Calculations on tetragonal AgScF4 [P4/mmm] with PBEsol yield a median energy of optical transitions of 8.947 eV.
Calculations on SrAl2O4 [P21] (-0.5% biaxial strain in the (010) plane) with PBEsol yield a median energy of optical transitions of 10.60 eV, a strain energy of 0.399 meV/atom and a mean in-plane normal stress in the tension-positive convention of -0.750 GPa.
With r2SCAN+D4, we obtain for cubic xenon [Im-3m] (at 1.5 GPa) a median energy of optical transitions of 10.56 eV.
Calculations on K6OSe2 [P-3m1] (+4.5% shear strain between [1-100] and [0001]) with r2SCAN yield a median energy of optical transitions of 6.095 eV, a strain energy of 2.416 meV/atom and a shearing stress of 0.584 GPa.
With r2SCAN, we obtain for chalcopyrite CuBSe2 (-3% biaxial strain in the (001) plane) a median energy of optical transitions of 5.056 eV, a strain energy of 14.92 meV/atom and a mean in-plane normal stress in the tension-positive convention of -4.851 GPa.
With TASK, we obtain for trigonal Cd2Hg2Se3Te [P3m1] a median energy of optical transitions of 4.250 eV.
Calculations on orthorhombic Li2CdSiS2Se2 [Fmm2] with r2SCAN yield a median energy of optical transitions of 6.721 eV.
With OFR2, we obtain for orthorhombic POCl3 [Pmn21] (at 3 GPa) a median energy of optical transitions of 10.11 eV.
Calculations on rhombohedral NaLiGeTeO6 [R3] with PBEsol yield a median energy of optical transitions of 9.283 eV.
Calculations on triclinic Te2O3F2 [P-1] (+3.6% uniaxial strain along [100]) with HSE06+BSE yield a median energy of optical transitions of 6.723 eV.
With r2SCAN, we obtain for Sc4P2SbAsO16 [Immm] (+2.4% uniaxial strain along [010]) a median energy of optical transitions of 9.165 eV, a strain energy of 5.583 meV/atom and a tension-positive uniaxial stress of 7.373 GPa.
With rev-vdW-DF2, we obtain for orthorhombic arsenic(III) fluoride [Ama2] a median energy of optical transitions of 8.713 eV.
With r2SCAN, we obtain for hexagonal magnesium telluride [P63/mmc] (at 4 GPa) a median energy of optical transitions of 5.571 eV.
Calculations on tetragonal NaF5 [I41/amd] (at 20 GPa) with G0W0+BSE yield a median energy of optical transitions of 1.764 eV.
With PBEsol, we obtain for HfZrMo4O16 [C2] (+0.5% biaxial strain in the (001) plane) a median energy of optical transitions of 6.377 eV, a strain energy of 0.278 meV/atom and a mean in-plane normal stress in the tension-positive convention of 0.973 GPa.
With r2SCAN, we obtain for monoclinic Ag3P11 [Cm] (-1% biaxial strain in the (100) plane) a median energy of optical transitions of 4.188 eV, a strain energy of 1.620 meV/atom and a mean in-plane normal stress in the tension-positive convention of -1.230 GPa.
With r2SCAN, we obtain for monoclinic Mg2HgO3 [P2/m] (on the lattice of Mg2CdO3) a median energy of optical transitions of 6.434 eV.
With PBEsol, we obtain for monoclinic Ag4C4N4Te3S [Pm] (+1.5% biaxial strain in the (001) plane) a median energy of optical transitions of 5.067 eV, a strain energy of 0.835 meV/atom and a mean in-plane normal stress in the tension-positive convention of 0.490 GPa.
With PBEsol, we obtain for wurtzite-stannite copper zinc tin sulfide (at 12 GPa) a median energy of optical transitions of 4.647 eV.
Calculations on orthorhombic Zn2Pb2SSe2Te [Amm2] with PBEsol yield a median energy of optical transitions of 3.329 eV.
With PBEsol, we obtain for Ba4O2TeSe [Amm2] a median energy of optical transitions of 5.267 eV.
Calculations on orthorhombic Ca2CdZnSe4 [Fmm2] with PBEsol yield a median energy of optical transitions of 4.985 eV.
Calculations on wurtz-stannite copper zinc silicon sulfide (+1.5% uniaxial strain along [001], other dimensions held) with r2SCAN yield a median energy of optical transitions of 6.117 eV, a strain energy of 2.046 meV/atom and a tension-positive uniaxial stress of 2.559 GPa.
With r2SCAN, we obtain for monoclinic BaAs3 [P21/c] a median energy of optical transitions of 3.528 eV.